- an extra Zn atom in hydrogenated amorphous carbon (a-C:H) with 36% H, charge 0, mean over cells' lowest sites: r2SCAN+rVV10 on r2SCAN geometries (remark: not checked against measurements; the glass is a bond-switching model; the glass settled further in some cells) solution energy (against bulk Zn) 1.70 eV, solution energy (against a free Zn atom) 0.01 eV
- wet-etch step in which aqueous OH⁻ breaks the Si-O bond of the SiO2 cluster model Si(OH)3-OSiH3, 2 additional explicit H₂O, etchant at 1 mol L⁻¹, associative reaction path: LC-ωPBE-D3(BJ)/SMD//B3LYP-D4 (remark: this method missed its lab check; the change with temperature is unreliable) log10 of the Eyring rate per bond in s⁻¹ (80 °C, 1 mol/L of etchant) 4.8